Task: estimate the ωB97X-D3(BJ) result for the transition state of the gas-phase oxidative addition MoCp2 + CH4 → MoH(CH3)Cp2 (singlet path).
Answer: d(C–H) of the breaking bond 1.39 angstrom, order of the breaking carbon-hydrogen bond from Mayer analysis 0.41, forming Mo–C bond length 2.38 angstrom, forming-bond Mo-C Mayer BO 0.57, forming Mo–H bond length 1.72 angstrom and forming-bond Mo-H Mayer BO 0.51

Q: What does binary-encounter-Bethe (BEB) theory on Hartree-Fock orbitals with an ωB97M-V threshold give for gaseous SiCl2(OMe) (name: dichloro(methoxo)silicon) (remark: not checked against measurements)?
A: The rate coefficient for ionization by electron impact (Maxwell–Boltzmann distribution, k_BT_e = 2 eV) is 2.8e-16 m³/s, the rate coefficient for ionization by electron impact (Maxwell–Boltzmann distribution, k_BT_e = 3 eV) is 2.2e-15 m³/s, the rate coefficient for ionization by electron impact (Maxwell–Boltzmann distribution, k_BT_e = 5 eV) is 1.5e-14 m³/s and the rate coefficient for ionization by electron impact (Maxwell–Boltzmann distribution, k_BT_e = 10 eV) is 8.3e-14 m³/s.